First-principles data

| Formula | Symmetry | System | Theory | Remark | Result |
|---|---|---|---|---|---|
| Cd1 Li2 Rb2 Se4 Zn1 | #21 | - | WC | doubtful: it includes the strain energy of another functional's geometry | E_f -1.1 eV/atom |
| Al2 As2 B1 P1 | #156 | (11-20) surface, 9.4 Å film | PBEsol | - | ionization potential 5.0 eV |